First-principles data

1. Li<sub>5</sub>SbO<sub>5</sub> (C2/m): PBE calculated minimum direct energy gap 3.24 eV
2. ErRb<sub>3</sub>O<sub>3</sub> (C2/m): r²SCAN (remark: 4f levels left out) calculated minimum direct energy gap 2.56 eV
3. Be<sub>2</sub>ZnN<sub>2</sub> (P6<sub>3</sub>mc): HSE06 calculated minimum direct energy gap 3.67 eV
4. TiVCl2F4 (P1): r2SCAN+U calculated minimum direct energy gap 0.76 eV
5. CaBa<sub>2</sub>TeO<sub>6</sub> (Fm-3m): PBE calculated minimum direct energy gap 3.09 eV
6. AgSO4 (Ibam): r²SCAN calculated minimum direct energy gap 0.70 eV
7. KNaFeO(PO4) (Pbcm): r²SCAN calculated minimum direct energy gap 2.70 eV
8. AcOCl (P4/nmm): r2SCAN+rVV10 calculated minimum direct energy gap 4.77 eV
9. Pt<sub>2</sub>LiCs<sub>3</sub>Se<sub>4</sub> (Immm): HSE06 calculated minimum direct energy gap 2.26 eV
10. AgNa<sub>3</sub>S<sub>2</sub> (Ibam): HSE06 calculated minimum direct energy gap 3.55 eV
11. MnBa<sub>3</sub>O<sub>4</sub> (Fm-3m): r²SCAN calculated minimum direct energy gap 0.48 eV
12. AgRbF<sub>6</sub> (R-3): HSE06 calculated minimum direct energy gap 3.68 eV
13. CaBaTe<sub>4</sub> (P4/nbm): PBE calculated minimum direct energy gap 0.89 eV
14. NaClO<sub>4</sub>He<sub>4</sub> (F-43m): PBE0 calculated minimum direct energy gap 9.03 eV, mass per unit volume 1.35 g/cm^3, decomposition energy (negative if stable) 102 meV per atom
15. Tl<sub>3</sub>Cs<sub>2</sub>I<sub>6</sub>Br (P4mm): HSE06 calculated minimum direct energy gap 1.14 eV
16. Al<sub>3</sub>BO<sub>6</sub> (P2<sub>1</sub>): r²SCAN calculated minimum direct energy gap 6.71 eV